## clean bixbyite Y<sub>2</sub>O<sub>3</sub>(111), reaction Y* + 3 CH3COOH(g) → Y vacancy holding 3 H + Y(CH3COO)3(g) at a top Y atom (originally bonded to 5 O), 1.94 nm² surface cell
rev-vdW-DF2//r2SCAN+rVV10 results
remark: r2SCAN+rVV10 missed its lab check on which materials etch
overall reaction energy per atom removed: -0.90 eV

## β-phase ZrF<sub>4</sub>(100), ligand transfer F* + Ga(CH3)3 → CH3* + GaF(CH3)2, which hands CH3 to a top Zr atom (originally bonded to 6 F), 1.54 nm² surface cell
rev-vdW-DF2//r2SCAN+rVV10 results
remark: not checked against measurements
relative energy of the most stable bound configuration found, referenced to the separated reactants: -0.75 eV
energy of the separated products relative to the most strongly bound state found: 1.78 eV

## reaction Ru(EtCp)(dmpd)* → Ru(EtCp)* + dmpd* on Ru(0001) precovered with 7.5 CO per nm², 1.59 nm² cell, dmpd: 2,4-dimethylpentadienyl
rev-vdW-DF2 results
remark: this method missed its lab check on clean surfaces' barriers; the barrier may be too high, as the path starts above the reactants' lowest state; DFT didn't follow the whole path; the clean surface's value is doubtful
ΔE<sub>TS</sub> relative to the clean surface (gas-phase reference for both): 0.55 eV

## SiC (P63mc), interstitial O at the Si core of the basal 90° Shockley partial, 4H polytype, Burgers vector 1/3⟨1-100⟩, line along ⟨11-20⟩, glide plane (0001), core structure: glide set, with the single-period reconstruction, one defect per 12.3 Å of line
r²SCAN results
remark: this method missed its lab check in Si; the clean core has a lower form, which was corrected for
binding energy to the dislocation in charge state 0 (positive = attractive): 3.73 eV

## aqueous conversion of [WOF4(H2O)]⁻ (distorted octahedral, doublet) to [WOF4]⁻ (square pyramidal, doublet), water in the balanced reaction taken as liquid
LC-ωPBE-D3(BJ)/SMD//B3LYP-D4 with no outer waters results
remark: not checked against measurements
ΔG⦵ at 25 °C: 8.9 kJ/mol

## (111) SrTiO<sub>3</sub>/BaZrO<sub>3</sub> perovskite SL, 2/2 cation-plane stacking, zero stress, P1 symmetry, pseudocubic a ≤ b ≤ c
LDA results
remark: not checked against measurements; functionals disagree on how polar it is; the cell is polar, so this may be a frozen ferroelectric's response; omits the quantum motion that keeps real SrTiO3 non-polar
polarization P from ionic displacements and formal charges: 1.6 μC/cm²

## short-circuited Cu(001)/PbZr<sub>0.5</sub>Ti<sub>0.5</sub>O<sub>3</sub>(001)/Cu(001) capacitor with a tetragonal P4mm film, 16 cation planes thick, ending in (Zr,Ti)O2 below and PbO above, ordered alloy, fcc Cu strained to fit the film, single domain, polarized away from the top interface
r2SCAN+rVV10 results
remark: not checked against measurements; an interface reacted
polarisation along the film normal at mid-thickness as a proportion of its bulk value: 96 %

## amino-functionalized (001) facet of monoclinic-phase HfO<sub>2</sub>, carrying 3.8 NH<sub>2</sub> bridges and 3.8 OH bridges per nm², F atom (bonded to 2 Hf of the surface) of reacted F2 (split into F (on N) and F (on Hf)), adsorbate coverage of 0.95 per nm²
r2SCAN on r2SCAN+rVV10 geometries results
remark: the surface is metastable, as it has a lower form; other products may be lower
atoms-in-molecules (AIM) charge on F in the ground state: -0.77 e
Bader charge on F in the core-hole state, including the charge of the hole: -0.02 e
number of electrons gained by the adsorbate on core-hole formation from Bader analysis, which overestimates the charge transfer: 0.21

## W_i in a-SiCN:H ([H] = 21 at.%), net charge 0, mean of per-cell minimum-energy sites
r²SCAN results
remark: this method missed its lab check; the glass is a bond-switching model; the guest binds to a flaw of the glass in some cells
NN distance around W: 1.82 angstrom

## bare, unpassivated (100) TiN, surface Ti atom (bonded to 5 N, and to N of the adsorbate; 0.2 Å above the adsorbate-free surface's top heavy atom) beside the adsorbed product of the step SiMe3(NHSiMe3) → SiMe3* + NHSiMe3*, adsorbate coverage of 0.86 per nm²
PBEsol ΔSCF on r2SCAN+rVV10 geometries results
remark: its lab check passed, but had no case like this; the program warned about the relaxation's electronic state; its calibration, in a metal, may not carry over; the product may have lower forms
E<sub>B</sub>(Ti 2p3/2) (E<sub>F</sub> = 0, calibrated to one experimental line): 455.23 eV

## a-HfSiO<sub>4</sub>, reaction Hf-O + HBr → Hf-Br + H-O of one molecule with one Hf-O bond, reaction at one typical 2.11 Å bond, where the attacked Hf has 6 O ligands and the departing O binds 1 Si and 2 Hf at 92° and 135° to that bond
rev-vdW-DF2 on r2SCAN+rVV10 geometries results
remark: barely checked against measurements; a learned potential made the glass; probably about 0.2 eV too low, to judge by coupled cluster on molecules; the search is unsure in glasses with a metal; next to no barrier is left with zero-point energy; the attacked bond doesn't fully break
activation energy relative to the molecule's lowest-energy state next to the bond: 0.05 eV

## alpha-Al<sub>2</sub>O<sub>3</sub>, Sn substitutional on Al (Sn<sub>Al</sub>), in the q = -1 charge state
PBEsol (partly with r2SCAN force constants) + T-matrix results
remark: not checked against measurements; the defect's scattering is probably a little low; a charged defect's resonance can depend on the cell's size
lowest resonance frequency of phonon scattering from scattering phase shifts, sharp and broad resonances alike: 3.3 THz

## amorphous Ga<sub>2</sub>O<sub>3</sub>, Ga atom (bonded to 5 O; 3.77 Å from the defect) at an O vacancy holding two H (charge +2; as one H on metal and a hydroxyl; the missing O was bonded to 3 Ga; nearest metals Ga at 1.8 Å, Ga at 1.8 Å, Ga at 2.3 Å, Ga at 2.9 Å and Ga at 3.3 Å)
LAK on r2SCAN geometries results
remark: such values missed their lab check; a learned potential made the glass
gallium-71 quadrupolar coupling C_Q: -10.6 MHz

## zb-AlN:Be,Sn with Be on 4.17% and Sn on 4.17% of cation sites, 0 GPa, Al<sub>44</sub>Be<sub>2</sub>Sn<sub>2</sub>N<sub>48</sub> quasirandom supercell, single configuration
HSE06 on r2SCAN+rVV10 geometries results
remark: not checked against measurements
ΔE relative to wurtzite: 57.5 meV per formula unit

## SiCl<sub>2</sub>OCH<sub>3</sub> on ZrSi<sub>2</sub>(021) (axes c < a < b), Si termination
optB88-vdW//rev-vdW-DF2 results
remark: the same calculation in rev-vdW-DF2 missed its lab check
formation energy with gas-phase CH<sub>4</sub>, H<sub>2</sub>O, SiH<sub>4</sub>, HCl and H<sub>2</sub> molecules as reference: -3.02 eV

## amorphous InGaZnO_x (In/Ga/Zn molar ratio 3/2/1), In atom (bonded to 6 O; 3.16 Å from the defect) at an O vacancy holding two H (charge 0; as two H on metals; the missing O was bonded to 2 In and 2 Ga; nearest metals Ga at 1.6 Å, Ga at 1.9 Å, In at 2.9 Å, In at 3.4 Å and In at 3.5 Å)
r²SCAN results
remark: not checked against measurements; a learned potential made the glass; includes a lasting rearrangement of the glass; with the core hole its sign may differ
initial-state In 1s core-level shift (CLS) from the mean In binding energy in the defect-free film: 0.69 eV
In 1s binding energy shift without final-state effects, relative to the same atom in the absence of the defect: 0.30 eV

## Si vacancy with added H near the interface of nitrided SiO2 on 4H-SiC(11-20), 2.2 Å deep in the 4H-SiC, measured from interface 1
HSE06 results
remark: one site in one model; the defect moves or rebonds away from this site; includes a wider rearrangement of the stack; not checked against measurements
energy gain on capture of a neutral H atom from vacuum (Fermi level at the centre of the 4H-SiC gap, positive if exothermic): 3.37 eV

## amorphous InGaZnO_x (In/Ga/Zn molar ratio 1/4/1), In atom (with a share of the trapped electrons; neighbours O at 2.11, 2.17, 2.24, 2.46 and 2.46 Å; nearest metal Ga at 2.56 Å; 2.75 Å from the defect) at interstitial H (charge -1; as a hydroxyl; nearest metals In at 2.4 Å, Ga at 2.5 Å, Ga at 2.7 Å, In at 2.8 Å and In at 2.8 Å)
HSE06 ΔSCF on r2SCAN geometries results
remark: not checked against measurements; a learned potential made the glass; metals trap two of the electrons, and in HSE06 such forms are almost never as stable as charge +1; includes a lasting rearrangement of the glass; without the cell's charged background, about 0.2 eV higher per unit of positive charge
indium 3d core-level binding energy minus its mean value in the film without defects: -0.45 eV

## cubic diamond (C), Mg–O complex (Mg<sub>C</sub>–O<sub>C</sub>), charge 0, spin 1, about Cs symmetry, nucleus: C with 3 C at 1.48 to 1.51 Å and 1 Mg at 1.83 Å, 3.23 Å from the atom with the most spin, mean of 2 alike
r2SCAN on HSE06 geometries results
remark: the ground state is unsure
spin density integrated over the atom's Voronoi cell: 0.120 electrons

## cubic W (Im-3m, no. 229), vacancy-mediated migration of Cd, replacing tungsten, with a tungsten-site vacancy as its partner
PBEsol on r2SCAN geometries results
remark: not checked against measurements
migration barrier in all three dimensions: 1.95 eV
peak energy of the highest impurity–vacancy exchange step, measured from the most strongly bound impurity–vacancy pair: 0.47 eV
solute–vacancy binding enthalpy at 0 K (positive when the pair is bound): 0.64 eV

## CH<sub>3</sub>CCH* → CH<sub>2</sub>CCH* + H* on the Al-terminated Ni<sub>2</sub>Al<sub>3</sub>(10-11) surface
optB88-vdW//rev-vdW-DF2 results
remark: not checked against measurements
reaction energy at infinite separation of the adsorbed species: -0.10 eV

## indium gallium oxide (amorphous, 2 In per 1 Ga), O atom (bonded to 3 In and 1 Ga; 2.40 Å from the defect) at interstitial H (charge -1; as H on metal; nearest metals Ga at 1.7 Å, In at 1.9 Å, Ga at 3.0 Å, In at 3.2 Å and In at 3.4 Å)
r²SCAN results
remark: such values missed their lab check; a learned potential made the glass; the structure isn't a minimum in HSE06; usually not the lowest form at this charge
electric quadrupole coupling constant C_Q of the O-17 nucleus: -2.28 MHz
quadrupolar asymmetry parameter η<sub>Q</sub>: 0.60

## α-cristobalite SiO2(101) with 4.9 single silanols per nm², band of the O-H stretch of weakly hydrogen-bonded OH bonded to Hf and Si (one mode per cell) at the reacting site after the step O-HfI3* + NH3 → O-HfI2(NH2)* + HI (earlier: HfI4 binds at O-H and loses I as HI), 1.6 nm² cell
PBEsol results
remark: not checked against measurements; another conformer than in r2SCAN+rVV10; the product may have lower forms; rough, from few k-points
infrared intensity per cell, sum of the two in-plane polarizations: 150 km/mol

## cubic HfN (Fm-3m, no. 225), Pd impurity, chemical-potential range limited by precipitation of the pure elements or by vacancies forming spontaneously, without other compounds as competing phases
r²SCAN results
remark: this method missed its lab check
activation energy for Hf-vacancy-mediated diffusion at equilibrium under Hf-rich conditions, referenced to the most stable site: 3.93 eV
equilibrium activation energy Q for diffusion via N vacancies in the Hf-rich limit, measured from its lowest-energy site: 3.37 eV
equilibrium activation energy Q for diffusion via Hf vacancies in the N-rich limit, measured from its lowest-energy site: 3.04 eV
activation energy for N-vacancy-mediated diffusion at equilibrium under N-rich conditions, referenced to the most stable site: 6.02 eV